Formula; Symmetry; Case; Functional; Remark; Result; expt.
Co2Pd2Cu; #107; -; PET-OMat-S (machine-learned potential); -; bulk modulus K 167 GPa; -
PdGa2F5; #123; -; PBEsol+DMFT; -; "largest long-lived d-shell local moment in the paramagnetic state 0.808 μB; largest instantaneous d-shell magnetic moment 1.165 μB"; -
MgSn2O3; #12; (001) biaxial strain, ε = -1%; PET-MAD-S 1.6+D3(BJ) (machine-learned potential); -; atomic volume 16.3 Å^3/atom; -
CoCuAuAgSn4; #8; -; DFT (r2SCAN); -; net magnetization 0.09 μB/atom; -
Zr4C; #221; -; PET-OMat-S (machine-learned potential); -; bulk modulus K 118 GPa; -
YPo; P63/mmc; -; N12; without LO-TO splitting; ω_max(Γ) 164 cm^-1; -
Ti6CSe2; #12; (001) biaxial strain, ε = -2.4%; DFT (PBEsol); -; atomic volume 14.1 Å^3/atom; -
In3Se4; #166; at 4 GPa; DFT (r2SCAN); -; calculated band gap 0.00 eV; In3Se4 (phase not stated): optical gap 0.55 eV (approximate, self-doped n-type)
TaCoCu2Al4; P4/mmm; -; MS-PBEl; doubtful; largest atomic spin magnetic moment 1.134 μB; -
RuSn4; #152; -; DFT (PBEsol); -; bulk modulus K 86 GPa; -
carbon dioxide (CO2); #136; at 1.5 GPa; r2SCAN+D3(BJ); doubtful; unit-cell edge length a 4.061 Å; -
Na3CrI6; #163; -; PET-OMat-S (machine-learned potential); -; bulk modulus K 12 GPa; -
Ni8CuRhAl10; #139; (001) biaxial strain, ε = +3%; PBEsol+DMFT; -; "largest long-lived d-shell local moment in the paramagnetic state 0.054 μB; largest instantaneous d-shell magnetic moment 1.073 μB; quasiparticle mass enhancement 1/Z 1.151"; -
Pd4In3; #148; +0.75% uniaxial strain parallel to [1-100]; DFT (r2SCAN); -; "mean density of states in a window of roughly ±0.4 eV centred on E_F 0.345 states/eV per atom; strain energy E_s 0.196 meV atom⁻¹; uniaxial stress (tension positive) 0.509 GPa"; -
Pb3Be3S2Se4; Cm; -0.75% uniaxial strain along [010]; hybrid DFT (HSE06); -; "calculated min. direct gap 2.072 eV; median optical transition energy 5.217 eV"; -
Ba5SrLa2Cd8; I4/mmm; -; DFT (PBEsol); -; atomic volume 33.2 Å^3/atom; -
ε-iron carbide; -; (0001) biaxial strain, ε = -2.25%; DFT (PBEsol); -; net magnetization 1.30 μB/atom; unstrained Fe3C (cementite, Pnma): saturation moment per atom 1.2 μB (291 K, average per Fe atom at 18 C)
AuZn2Ag; #123; -; DFT (PBEsol); -; E_form -0.15 eV per atom; -
BaSrCo4O8; #147; -3% uniaxial strain parallel to [0001]; BLYP; -; net magnetization 0.00 μB/atom; -
Hf2NbSb; #40; -; v2-sregTM; -; mean density of states in a window of roughly ±0.2 eV centred on E_F 1.151 states/eV per atom; -
BaSrHg2Sb2; #164; -; hybrid DFT (HSE06); -; calculated band gap 0.00 eV; -
Ti3InN2; #194; at 16 GPa; DFT (r2SCAN); -; calculated band gap 0.00 eV; -
IGZO (InGaZnO4); #160; (10-10) biaxial strain, ε = +1%; PET-MAD-S 1.6 (machine-learned potential); -; atomic volume 11.7 Å^3/atom; -
2H-tungsten telluride; #194; +0.75% uniaxial strain parallel to [11-20]; TASK; -; calculated min. direct gap 1.112 eV; -